Computed values

- La₃Co₇Pd₂ (R3̄m, #166), using the La₃Ir₇Pd₂ cell parameters: PBEsol density of states within about 0.4 eV of the Fermi level 1.348 states/eV per atom, spin polarisation near the Fermi level -64.72 %, largest spin moment on one atom 1.454 μB
- Ir₂AgRu₄ (Imm2, #44), P = 2 GPa: PBEsol volume 13.9 Å³/atom